- (011)-oriented Ag$_2$GaNbO$_2$(AsO$_4$)$_2$ surface (space group Pna2$_1$): r2SCAN+rVV10 (remark: may be polar) surface energy 1.05 J/m2